Within r²SCAN+rVV10, a top Zn atom (originally bonded to 5 F) carrying 1 Br (the surface has 1 F fewer) on ZnF2 (110) surface (1.65 nm² cell) is found to have a Bader charge of the Zn atom of 1.45 e, an outward displacement of the Zn atom of 0.09 Å, a length of the Zn atom's shortest bond to the surface of 2.04 Å and a number of the Zn atom's remaining bonds to the surface of 5. A top Zn atom (originally bonded to 4 F and 1 O) carrying 2 Br (the surface has 2 F fewer) on fluorinated wurtzite ZnO(10-10), with 11.9 F per nm² (1.34 nm² cell) was studied in r²SCAN+rVV10 (remark: a state may be metastable; the surface is metastable, as it has a lower form), where its Bader charge of the Zn atom equals 1.24 e, its total Bader charge of the ligands equals -0.98 e, its outward displacement of the Zn atom equals 0.09 Å, its length of the Zn atom's shortest bond to the surface equals 1.99 Å and its number of the Zn atom's remaining bonds to the surface equals 3. Within r²SCAN+rVV10, a top Zn atom (originally bonded to 4 Cl) carrying 1 PMe3 on δ-ZnCl2(100) surface (1.82 nm² cell) is found to have a Bader charge of the Zn atom of 1.10 e, a total Bader charge of the ligands of 0.31 e, an outward displacement of the Zn atom of 0.59 Å, a length of the Zn atom's shortest bond to the surface of 2.38 Å and a number of the Zn atom's remaining bonds to the surface of 4.